First-principles data

formula  symmetry  system  method  remark  result
hexagonal gallium nitride  -  O_N, defect charge of +1  hybrid DFT (HSE06)  -  distance from O to Ga (the 3 nearest Ga) 2.03 Å; stretching force constant between O and Ga (the 3 nearest Ga) 2.3 eV/Å²; distance from O to Ga (the 4th nearest Ga) 2.05 Å; stretching force constant between O and Ga (the 4th nearest Ga) 1.7 eV/Å²
zinc blende gallium arsenide  -  O_As, defect charge -1, O relaxes away from the ideal site  DFT-PBEsol  from a small supercell, whose images affect the defect strongly  distance from O to Ga (the 2 nearest Ga among the neighbors of O and of its starting site) 1.96 Å; distance from O to Ga (the 3rd nearest Ga among the neighbors of O and of its starting site) 2.04 Å; distance from O to Ga (the 4th nearest Ga among the neighbors of O and of its starting site) 3.11 Å
indium gallium zinc oxide  R3m  ordered configuration, O site with Ga_1In_3 coordination  hybrid DFT (HSE06)  -  distance from O to Ga (the nearest Ga) 1.96 Å; stretching force constant between O and Ga (the nearest Ga) 4.9 eV/Å²; distance from O to In (the 3 nearest In) 2.19 Å; stretching force constant between O and In (the 3 nearest In) 4.0 eV/Å²
zinc-blende GaP  F-43m  O on P's site, charge -1  hybrid DFT (HSE06)  from a small supercell, whose images affect the defect strongly  distance from O to Ga (the 4 nearest Ga) 2.11 Å; stretching force constant between O and Ga (the 4 nearest Ga) 1.9 eV/Å²